| Formula | Space group | Theory | Remark | Result |
|---|---|---|---|---|
| YInS3 | R-3 | r²SCAN | - | elastic stiffness C11 121 GPa; elastic stiffness C12 68.2 GPa; elastic stiffness C13 56.5 GPa; elastic stiffness C33 110 GPa; elastic stiffness C44 29.4 GPa; elastic stiffness C14 0.7 GPa |
| monoclinic C18H12N2NiS2 | P21/c | r²SCAN+rVV10 | - | elastic stiffness C44 16.8 GPa; elastic stiffness C55 4.4 GPa; elastic stiffness C66 7.4 GPa; elastic stiffness C15 -0.1 GPa; elastic stiffness C25 -0.8 GPa; elastic stiffness C35 -1.6 GPa |
| hexagonal Sn2Pd4YCa | P-6m2 | r²SCAN | - | elastic stiffness C11 172 GPa; elastic stiffness C12 80.9 GPa; elastic stiffness C13 55.8 GPa; elastic stiffness C33 111 GPa; elastic stiffness C44 33.4 GPa |
| tetragonal TlPd5Se | P4/mmm | r²SCAN | - | elastic stiffness C11 170 GPa; elastic stiffness C12 130 GPa; elastic stiffness C13 121 GPa; elastic stiffness C33 176 GPa; elastic stiffness C44 45.7 GPa; elastic stiffness C66 47.4 GPa |
| TlYIn2Br6 | R3 | r²SCAN+rVV10 | - | elastic stiffness C11 28.3 GPa; elastic stiffness C12 21.6 GPa; elastic stiffness C13 9.6 GPa; elastic stiffness C33 8.3 GPa; elastic stiffness C44 5.0 GPa; elastic stiffness C14 -2.0 GPa |
| Y6RuZn5 | Cmmm | r²SCAN | - | elastic stiffness C44 47.3 GPa; elastic stiffness C55 45.1 GPa; elastic stiffness C66 27.0 GPa |
| LaIrGa5 | P4/mmm | r²SCAN | - | elastic stiffness C11 182 GPa; elastic stiffness C12 37.0 GPa; elastic stiffness C13 55.3 GPa; elastic stiffness C33 168 GPa; elastic stiffness C44 54.9 GPa; elastic stiffness C66 43.8 GPa |
| triclinic C8H26Br6O4S4Te | P-1 | r²SCAN+rVV10 | - | elastic stiffness C24 -1.8 GPa; elastic stiffness C25 -0.6 GPa; elastic stiffness C26 1.5 GPa; elastic stiffness C34 1.5 GPa; elastic stiffness C35 -0.2 GPa; elastic stiffness C36 1.6 GPa |
| rhombohedral Mg17La2 | R-3m | r²SCAN | - | elastic stiffness C11 83.4 GPa; elastic stiffness C12 22.2 GPa; elastic stiffness C13 15.6 GPa; elastic stiffness C33 87.9 GPa; elastic stiffness C44 30.4 GPa; elastic stiffness C14 -1.6 GPa |
| tetragonal ordered Hf0.875Zr0.125O2 | I-4m2 | r²SCAN | - | elastic stiffness C11 392 GPa; elastic stiffness C12 245 GPa; elastic stiffness C13 69.6 GPa; elastic stiffness C33 312 GPa; elastic stiffness C44 18.4 GPa; elastic stiffness C66 182 GPa |
| monoclinic Mn3Zn3O8 | C2/m | r²SCAN+U | - | elastic stiffness C46 22.8 GPa |
| orthorhombic Sn2AlGaSr3 | Imm2 | r²SCAN | - | elastic stiffness C44 21.1 GPa; elastic stiffness C55 28.0 GPa; elastic stiffness C66 32.3 GPa |
| monoclinic Sn2Ca8Ge | C2/m | r²SCAN | - | elastic stiffness C11 34.4 GPa; elastic stiffness C12 24.4 GPa; elastic stiffness C13 20.2 GPa; elastic stiffness C22 63.8 GPa; elastic stiffness C23 19.9 GPa; elastic stiffness C33 42.5 GPa |
| tetragonal InPtRhTi | I-4m2 | r²SCAN | - | elastic stiffness C11 240 GPa; elastic stiffness C12 178 GPa; elastic stiffness C13 156 GPa; elastic stiffness C33 305 GPa; elastic stiffness C44 86.1 GPa; elastic stiffness C66 137 GPa |
| Y3PdCu2 | Cmmm | r²SCAN | - | elastic stiffness C11 125 GPa; elastic stiffness C12 58.8 GPa; elastic stiffness C13 57.8 GPa; elastic stiffness C22 127 GPa; elastic stiffness C23 57.7 GPa; elastic stiffness C33 129 GPa |
| tetragonal In12MgSr3 | P4/mmm | r²SCAN | - | elastic stiffness C11 60.4 GPa; elastic stiffness C12 27.7 GPa; elastic stiffness C13 24.3 GPa; elastic stiffness C33 29.1 GPa; elastic stiffness C44 23.5 GPa; elastic stiffness C66 26.4 GPa |
| LaAu6Si2 | P4/mmm | r²SCAN | - | elastic stiffness C11 161 GPa; elastic stiffness C12 76.1 GPa; elastic stiffness C13 125 GPa; elastic stiffness C33 155 GPa; elastic stiffness C44 38.4 GPa; elastic stiffness C66 16.2 GPa |
| monoclinic In2CaF8 | C2/m | r²SCAN | elastically unstable | elastic stiffness C11 213 GPa; elastic stiffness C12 69.2 GPa; elastic stiffness C13 58.7 GPa; elastic stiffness C22 218 GPa; elastic stiffness C23 72.8 GPa; elastic stiffness C33 162 GPa |
| Sr2CuAu | P21/m | r²SCAN | - | elastic stiffness C46 -1.3 GPa |
| orthorhombic In3Pd2Mg | Cmcm | r²SCAN | - | elastic stiffness C11 120 GPa; elastic stiffness C12 50.2 GPa; elastic stiffness C13 33.6 GPa; elastic stiffness C22 126 GPa; elastic stiffness C23 52.3 GPa; elastic stiffness C33 135 GPa |
| Ta4W3Ru | Pmmm | r²SCAN | - | elastic stiffness C44 138 GPa; elastic stiffness C55 99.4 GPa; elastic stiffness C66 102 GPa |
| tetragonal ordered AgGa0.5Al0.5S2 | I-4 | r²SCAN | - | elastic stiffness C16 0.4 GPa |
| orthorhombic Sr3Sb2O | Cmcm | r²SCAN+rVV10 | - | elastic stiffness C11 67.2 GPa; elastic stiffness C12 29.6 GPa; elastic stiffness C13 20.2 GPa; elastic stiffness C22 99.0 GPa; elastic stiffness C23 21.6 GPa; elastic stiffness C33 73.0 GPa |
| tetragonal Al2AgCu2 | P4/mbm | r²SCAN | elastically unstable | elastic stiffness C11 109 GPa; elastic stiffness C12 143 GPa; elastic stiffness C13 93.9 GPa; elastic stiffness C33 220 GPa; elastic stiffness C44 70.0 GPa; elastic stiffness C66 38.8 GPa |